Computed values

According to PET-MAD-S 1.6 (machine-learned potential), an I_Se center (site 1 of 3) in La8As3Se5 (R-3m) (1 in 10) has a ΔE_sub of 2.2 eV. According to rSCAN, Ag2Ga2STe3 (C2) (remark: doubtful: it includes the strain energy of another functional's geometry) has an enthalpy of formation of -0.4 eV atom⁻¹. At the HISS level, KSnFI2 (P21/m) shows a computed bandgap energy of 3.6 eV. At the DFT-LDA level, Zn substituting for Cu in CaY2Cu (P4/mmm) (1 in 8) (remark: doubtful: it includes the strain energy of another functional's geometry) shows a ΔE_sub of -0.3 eV. At the EV93 level, Cs3KAg2SbAs (Pm) shows an average ε∞ of 6.262 and an orientationally averaged refractive index in the long-wavelength limit of 2.502. At the r2SCAN+D3(BJ) level, KGeF2Cl (P21/m) (remark: doubtful) shows an electron effective mass of 2.23 mₑ. According to BLYP, the Y-Ni-In compound YNiIn2 (Cmcm) has a computed bandgap energy of 0.0 eV. At the SevenNet-0+D3(BJ) (machine-learned potential) level, In3GaSe4 (indium gallium selenide) (Pm) shows an enthalpy of formation of -0.5 eV atom⁻¹. At the N12 level, YPt3Ni2 (P6/mmm) shows a density of states within about 0.4 eV of the Fermi energy of 0.884 states/eV per atom. According to GAM, a neutral Br vacancy (site 2 of 2) in CuMnBr6 (C2/m) (24-atom cell, from the pure elements) (remark: doubtful: it includes the strain energy of another functional's geometry) has a ΔEf of -0.3 eV. At the GFN1-xTB (tight binding) level, P substituting for Si (site 1 of 6) in SnGe3Si6 (Imm2) (1 in 18) shows a computed occupied-unoccupied gap of 0.000 eV. At the HSE06 hybrid DFT level, a neutral As_Sc center (5-fold site) in Sc10As3Se3 (P-62m) (32-atom cell) shows a density of states within about 0.4 eV of the Fermi energy of 0.559 states/eV per atom.